Simulation summary

Formula	Symmetry	Functional	N(E) within ~0.2 eV of EF [states/eV per atom]
ordered Ta0.5Nb0.5As0.5P0.5	#44	PW91	0.143